DFT results

1. InAlNSb(11-20) slab [#160], 3.8 Å slab: DFT (LDA) average nearest-neighbor distance 2.061 Å, extent of the slab's atomic coordinates along the surface normal 3.177 Å, minimum atomic pair distance r_min 1.789 Å
2. HfNbO4(101) slab [#123], 5.8 Å slab: DFT (PBE) average nearest-neighbor distance 2.111 Å, extent of the slab's atomic coordinates along the surface normal 4.405 Å, minimum atomic pair distance r_min 2.047 Å